At the DFT (r2SCAN) level, Ti$_{3}$CoBe$_{2}$Al$_{3}$ (P-62m, #189) shows a net moment of 0.0 μB/atom. According to DFT (r2SCAN), EuPdGe (P21/c) has a net moment of 2.3 μB/atom. At the r2SCAN0 level, CaSiF6 (calcium silicofluoride) (R-3m) shows a net moment of 0.0 μB/atom. According to DFT-PBE, LiNiB (P6$_{2}$22, #180) has a net moment of 0.0 μB/atom.